Calculated properties

## H-terminated Si(110), neutral Ga atom on Si's site, lateral cell size 1.25 nm²
r2SCAN+rVV10 results
Hirshfeld charge of the Ga atom (in the top atomic layer): 0.04 e
Hirshfeld charge of the Ga atom (in the second atomic layer): 0.00 e
Hirshfeld charge of the Ga atom (in the third atomic layer): -0.01 e
Hirshfeld charge of the Ga atom (in the fourth atomic layer): -0.01 e
Hirshfeld charge of the Ga atom (in the sixth atomic layer): -0.01 e
Hirshfeld charge of the Ga atom (in the top atomic layer, without that site's H): 0.13 e